Calculations on F(ads) on Ru(0001) with an existing CN coverage of 3.9 nm⁻² (in-plane cell area 1.02 nm²) with RPBE//rev-vdW-DF2 (remark: the same calculation in rev-vdW-DF2 missed its lab check on clean surfaces) yield an adsorption energy E<sub>ads</sub> (negative = bound) of -3.49 eV and an E<sub>ads</sub> − E<sub>ads</sub>(clean surface), positive if weaker of 0.25 eV. Calculations on lithium on the aluminum site next to sulfur on the nitrogen site in w-aluminum nitride (charge 0, spin 1/2, about Cs symmetry, nucleus: N with 4 Al at 1.89 to 1.90 Å, 2.87 Å from the atom with the most spin, mean of 2 alike) with r2SCAN on HSE06 geometries yield an e²Qq/h (¹⁴N) of 0.27 MHz and a Voronoi atomic spin population ρ of 0.054 electrons. Calculations on an ordered monolayer of the alcohol C4H10O (R-OH → RO* + ½ H2, R = butyl) on clean rhodium (111) surface (2-molecule cell, 4.6 molecules/nm²) with rev-vdW-DF2 (remark: not checked against measurements) yield an energy change per molecule on reaction of the gas with the uncoated surface (negative if energy is released) of -0.53 eV, a reaction energy per unit area relative to the uncoated surface and gas-phase molecules (negative = favorable) of -2.5 eV/nm² and a work function of the bare surface of 5.46 eV. Calculations on vanadium (V, which isn't a vacancy) on Ti's site in tetragonal SrTiO3 [I4/mcm] (charge -1, spin 1, about C1 symmetry, nucleus: Ti with 6 O at 1.85 to 2.04 Å, 3.87 Å from the atom with the most spin) with r2SCAN on HSE06 geometries (remark: not checked against measurements; some of the distortion may be the host's own) yield a nuclear quadrupole coupling constant C<sub>Q</sub> of ⁴⁷Ti of -17.3 MHz. With rev-vdW-DF2, we obtain for solid-state FeMn<sub>2</sub>(CO)<sub>14</sub> (2 formula units per primitive cell of the C2/m molecular crystal) a shortest Mn···O contact between neighbouring molecules of 3.81 angstrom. With HSE06 on r2SCAN geometries, we obtain for an In atom (bonded to 5 O; to 4 O without the defect; 2.48 Å from the defect) at interstitial H (charge -1; as a hydroxyl; nearest metals In at 2.4 Å, In at 2.5 Å, In at 2.7 Å, In at 2.9 Å and Ga at 3.2 Å) in amorphous multicomponent oxide with In, Ga and Zn cations in a mole ratio of 10:1:1 (remark: such values missed their lab check, which had only other elements; a learned potential made the glass; it may ionize in a larger cell; metals trap two of the electrons, and in HSE06 such forms are almost never as stable as charge +1; includes a lasting rearrangement of the glass) a quadrupole coupling constant C_Q of ¹¹⁵In of -132 MHz. With r2SCAN on r2SCAN+rVV10 geometries, we obtain for a Cl atom (bonded to Al; accepting 2 H bonds from N) of intact adsorbed AlMe2Cl on NH-terminated TiN(111) (1 ML of NH on the sites of the next N layer) (θ = 1.08 nm⁻²) (remark: an idealized termination; a bond of the surface opens) a Cl Bader charge (ground state) of -0.82 e. With HISS, we obtain for P on Si's site with added H near the HfO<sub>2</sub>/SiO<sub>2</sub>/Si<sub>0.75</sub>Ge<sub>0.25</sub>(001) interface, with Si<sub>0.75</sub>Ge<sub>0.25</sub> strained to Si (7.3 Å below interface 1 on the Si<sub>0.75</sub>Ge<sub>0.25</sub> side, top SiO<sub>2</sub>/Si<sub>0.75</sub>Ge<sub>0.25</sub>(001) interface) (remark: one site in one model; not checked against measurements) a H binding energy at fixed charge state q = +1 (free-atom reference, positive = bound) of 0.54 eV.